Computed values

Calculations on an inhibitor layer of hexafluoroacetylacetone (enol) (bound by Hhfac + OH* → C5HO2F6* + H2O) on a-Al2O3 (7.2 OH/nm²) (1.11 nm² supercell) with ωB97M-V//r2SCAN+rVV10 (remark: r2SCAN+rVV10 missed its lab check on layers' densities and losses; one patch of a glass that a learned potential made; the slab has a lower form) yield a saturation coverage (until sites run out or further molecules gain over 1.0 eV less than the first) of 1.8 molecules per nm².